PdHF6 (#12), (001) plane strained biaxially by -1.5%; SG4 (remark: doubtful: the average over energy may be far from the value at the Fermi level itself, and can even change the other way); DOS within ~0.2 eV of EF: 0.738 states/eV per atom
trigonal Se, +1.5% [0001]/[1-100] shear strain; rev-vdW-DF2 (remark: doubtful: it relaxed to a cell whose proportions differ from the given one's by over 8%); strain energy: 0.608 meV/atom; shear stress: 0.524 GPa
W2Pt4Ni3 (#12), uniaxial ε_[100] = +2.4%, ε⊥ = 0; hybrid DFT (HSE06); calculated bandgap energy: 0.00 eV
VPSe (#71), (001) plane strained biaxially by +2.25%; PET-OMat-S (machine-learned potential); mean atomic volume: 15.8 Å3/atom
Rb2KNaCu2P2 (#6); PET-OMat-S (machine-learned potential); K0: 22 GPa
ZnAl2Se4 (#166), (0001) plane strained biaxially by +3%; rev-vdW-DF2; electron effective mass m*: 0.13 mₑ
MgLi2SiS4 (#39); PBEsol+D3; energy relative to the I-42m ordering: 155.5 meV/atom
AgTaO3 (C2/m), at 3 GPa; DFT (r2SCAN); d_max from Ta to its first coordination shell: 2.209 Å; volume change: -2.821 %
Mn5B6 (#65), FM spin arrangement; r2SCAN+rVV10 (remark: doubtful: it includes the strain energy of another functional's geometry); formation energy per atom: -0.44 eV per atom
CaLa2IrO6 (R-3); DFT (r2SCAN); formation energy per atom: -2.77 eV per atom
double perovskite LiLa2TaO6, +3.6% [100]/[010] shear strain; PET-OMAD-S+D3(BJ) (machine-learned potential); strain energy: 2.561 meV/atom; shear stress: 1.772 GPa
ZrMo3S2Te6 (#156); hybrid DFT (HSE06); DOS within ~0.4 eV of EF: 0.223 states/eV per atom